At the binary-encounter-Bethe (BEB) theory on G0W0 levels//ωB97X-D3(BJ) level, gaseous VI (name: vanadium monoiodide) (remark: not checked against measurements) shows a total ionization cross section at an incident electron energy of 50 eV of 10.7 Å², a total ionization cross section at an incident electron energy of 70 eV of 10.7 Å², a total ionization cross section at an incident electron energy of 100 eV of 9.99 Å², a total ionization cross section at an incident electron energy of 200 eV of 7.65 Å², a total ionization cross section at an incident electron energy of 500 eV of 4.43 Å² and a total ionization cross section at an incident electron energy of 1000 eV of 2.67 Å².
According to binary-encounter-Bethe (BEB) theory on G0W0 levels//ωB97X-D3(BJ), gaseous Mo(EtCp)(CO)2(NO) (name: dicarbonyl(ethylcyclopentadienyl)(nitrosyl)molybdenum) (remark: not checked against measurements) has a total ionization cross section at an incident electron energy of 50 eV of 30.2 Å², a total ionization cross section at an incident electron energy of 70 eV of 32.3 Å², a total ionization cross section at an incident electron energy of 100 eV of 31.9 Å², a total ionization cross section at an incident electron energy of 200 eV of 25.8 Å², a total ionization cross section at an incident electron energy of 500 eV of 15.4 Å² and a total ionization cross section at an incident electron energy of 1000 eV of 9.43 Å².
According to binary-encounter-Bethe (BEB) theory on G0W0 levels//ωB97X-D3(BJ), gaseous Si(iPr)3 (name: triisopropylsilicon) (remark: not checked against measurements) has a total ionization cross section at an incident electron energy of 50 eV of 30.1 Å², a total ionization cross section at an incident electron energy of 70 eV of 31.3 Å², a total ionization cross section at an incident electron energy of 100 eV of 30.0 Å², a total ionization cross section at an incident electron energy of 200 eV of 23.2 Å², a total ionization cross section at an incident electron energy of 500 eV of 13.3 Å² and a total ionization cross section at an incident electron energy of 1000 eV of 8.00 Å².
According to binary-encounter-Bethe (BEB) theory on G0W0 levels//ωB97X-D3(BJ), gaseous CoCp(CO)(OH2) (name: aqua(carbonyl)(cyclopentadienyl)cobalt) (remark: not checked against measurements; a ground state's spin is unsure) has a total ionization cross section at an incident electron energy of 50 eV of 20.3 Å², a total ionization cross section at an incident electron energy of 70 eV of 22.0 Å², a total ionization cross section at an incident electron energy of 100 eV of 22.1 Å², a total ionization cross section at an incident electron energy of 200 eV of 18.7 Å², a total ionization cross section at an incident electron energy of 500 eV of 11.7 Å² and a total ionization cross section at an incident electron energy of 1000 eV of 7.28 Å².